Simulation summary

ScInGa2N4 in P1 / DFT-PBEsol / mixing energy relative to InGaN2 and ScGaN2 in the Cm structure: 6.743 meV/atom